Simulation summary

According to DFT-HSE06, Zn2AlAsTe2 (P3m1, trigonal) has a theoretical E_g^dir of 1.74 eV.
At the HSEsol level, KCu2NbS4 (Ama2, orthorhombic) shows a theoretical E_g^dir of 2.78 eV, a density of 3.47 g cm⁻³ and an E_hull (compound itself excluded from the hull) of -4 meV/atom.
At the DFT-HSE06 level, NaLuMgSe3 (R3m, rhombohedral) shows a theoretical E_g^dir of 3.57 eV.
At the DFT-HSE06 level, BaLaPS (Pnma, orthorhombic) shows a theoretical E_g^dir of 1.48 eV.